When Au_{Si} (site 2 of 4) in SiO₂ [P1, triclinic] (substituted fraction x = 1/8) is calculated with DD-RSH-CAM, the calculated gap between filled and empty levels is 7.021 eV, the net spin moment of the cell is 1 μB and the largest spin moment on one atom is 0.710 μB.